First-principles data

BiI2Br (No. 1)
functional: WC
remark: doubtful: it includes the strain energy of another functional's geometry
mixing enthalpy with respect to R-3 BiBr3 and R-3 BiI3: 2.753 meV/atom